Relaxed structures from a DFT study of the aqueous cleavage of the In-N bond of In(OH)2(H2O)-NH2 (a cluster model of InN) by water; 3 further explicit waters, hydrolysis

They can include metastable forms and fragments. Learned potentials proposed many of the starting structures.

The reactants' complex (14 H, 1 In, 1 N and 7 O atoms, singlet), relaxed in B3LYP-D4 in a continuum of water:
23
pbc="F F F"
O 2.925 0.411 -0.077
In 0.886 -0.128 0.056
O 0.455 0.682 1.978
O 0.777 -0.839 -1.952
N 1.051 -2.237 0.93
O 0.113 1.943 -0.849
O -2.143 0.887 2.069
O -1.43 -0.652 -0.038
O -1.343 0.502 -2.65
H 3.212 0.789 0.767
H 0.93 1.519 2.091
H 0.586 -2.31 1.839
H 1.595 -0.603 -2.414
H 0.62 -2.932 0.314
H 2.025 -2.52 1.066
H -1.56 0.577 -3.59
H -0.411 2.437 -0.199
H -2.475 0.419 2.849
H -1.134 0.87 2.148
H -1.773 -0.301 -0.882
H -1.878 -0.135 0.681
H -0.52 1.685 -1.562
H -0.509 -0.064 -2.576
